crystal, space group, system, method, remark, surface energy [J/m2]
La5GaSe4, "I4/m, #87", "(100) surface plane, 19.2 Å thin film", DFT (r2SCAN), -, 0.89
ordered Cd0.5Zn0.5Se, "Pmn21, #31", "(100) surface plane, 8.2 Å thin film", optPBE-vdW, -, 0.35
FePt4, "R-3m, #166", "(10-11) surface plane, 7.1 Å thin film", MEAM (force field), -, 2.26
Au4Al, "Cmmm, #65", "(010) surface plane, 14.6 Å thin film", MS-B86bl, doubtful: it includes the strain energy of another functional's geometry, 0.99
Mg2AuAg, Fm-3m, "(110) surface, 9.2 Å film", DFT (r2SCAN), -, 0.95
Sc2IrCo, "Fm-3m, #225", "(110) surface plane, 4.4 Å thin film", PET-OMat-S (machine-learned potential), -, 1.57
Pd2AgSn, "Fm-3m, #225", "(110) surface plane, 9.0 Å thin film", r2SCAN+SOC, -, 1.03
Nb2Ru, "I4/mmm, #139", "(001) surface plane, 9.6 Å thin film", MACE-MPA-0 (machine-learned potential), -, 2.38